(001) gamma-magnesium dihydride surface (No. 60) by r²SCAN => γ_surf 0.7 J m⁻²